{"compound": "cubic Ti", "space_group": "Im-3m, #229", "method": "PW91", "remark": "doubtful: it includes the strain energy of another functional's geometry", "structural energy difference ΔE relative to the hcp phase [meV per atom]": 108.8}